Simulation summary

We ran v2-sregTM on yttrium silver oxide (Y3AgO) [P4/mbm, tetragonal] and found that its D(E) averaged from about 0.2 eV below to about 0.2 eV above EF is 0.738 states/eV per atom.

When zirconium telluride (Zr3Te2) [I4/mmm, tetragonal] is calculated with DFT-PBEsol, the D(E) averaged from about 0.2 eV below to about 0.2 eV above EF is 0.601 states/eV per atom.

We ran DFT-PBEsol on Fe3Co [Cmmm] and found that its D(E) averaged from about 0.2 eV below to about 0.2 eV above EF is 0.888 states/eV per atom, its average electron speed at the Fermi level is 3.200 10⁵ m/s, its spin polarization around the Fermi energy is -5.15 %, its largest local magnetic moment (spin contribution) is 2.400 μ_B, its magnetocrystalline anisotropy energy (positive for an easy axis) is -0.054 meV atom⁻¹ and its MAE density (easy axis if positive) is -0.796 MJ/m³.

When Co2Pt4AuPd [P4mm] is calculated with DFT-PBEsol, the D(E) averaged from about 0.2 eV below to about 0.2 eV above EF is 1.110 states/eV per atom, the spin polarization around the Fermi energy is -34.12 % and the largest local magnetic moment (spin contribution) is 1.970 μ_B.

When intermetallic Ti6RuPd [Pm-3, cubic] is calculated with hybrid DFT (HSE06), the D(E) averaged from about 0.2 eV below to about 0.2 eV above EF is 0.803 states/eV per atom.

We ran DFT-PBEsol on Ga2GeTe4 [I-4m2, tetragonal] (same cell size and shape as Sc2GeTe4) and found that its D(E) averaged from about 0.2 eV below to about 0.2 eV above EF is 0.625 states/eV per atom.

We ran DFT-PBEsol on lanthanum platinum oxide (La2PtO4) [I4/mmm, tetragonal] and found that its D(E) averaged from about 0.2 eV below to about 0.2 eV above EF is 0.202 states/eV per atom.

When intermetallic Zr4TiMg5 [P4/mmm, tetragonal] (+2% biaxial strain parallel to (001), zero out-of-plane strain) is calculated with DFT (r2SCAN), the D(E) averaged from about 0.2 eV below to about 0.2 eV above EF is 0.644 states/eV per atom, the strain energy per atom is 7.818 meV atom⁻¹ and the mean in-plane stress σ∥ (positive = tensile) is 2.892 GPa.

When Li8Sn [I4/mmm] is calculated with LDA (VWN), the D(E) averaged from about 0.2 eV below to about 0.2 eV above EF is 0.378 states/eV per atom.

We ran DFT (LDA) on CuSiP2 [I-42d] (-1.2% uniaxial strain along [100]) and found that its D(E) averaged from about 0.2 eV below to about 0.2 eV above EF is 0.536 states/eV per atom.

We ran DFT (r2SCAN) on TiCoSi [P-62m] (-4.5% biaxial strain in the (10-10) plane) and found that its D(E) averaged from about 0.2 eV below to about 0.2 eV above EF is 0.735 states/eV per atom, its strain energy per atom is 66.64 meV atom⁻¹ and its mean in-plane stress σ∥ (positive = tensile) is -18.91 GPa.

We ran DFT (r2SCAN) on TiTa4Fe5 [P4/mmm] (+2.4% biaxial strain in the (001) plane) (remark: doubtful) and found that its D(E) averaged from about 0.2 eV below to about 0.2 eV above EF is 0.635 states/eV per atom, its spin polarization around the Fermi energy is 55.89 % and its largest local magnetic moment (spin contribution) is 1.520 μ_B.